First-principles data

We ran HSEsol on ordered Ge0.5Si0.5O2 (C2, #5) and found that its theoretical band gap is 5.64 eV.
When TiGeSi (F222) is calculated with AM05, the density of states within about 0.2 eV of the Fermi level is 0.371 states/eV per atom.
We ran PBE+D3(BJ) on an ultrathin sheet of HfSe6Sn2 (C2/m, #12) (1L) and found that its electron affinity is 5.51 eV.
We ran PBE on CoFeNi (11-20) (P3m1, #156) (film 5.0 angstroms in thickness) and found that its net magnetic moment is 1.77 μB per atom.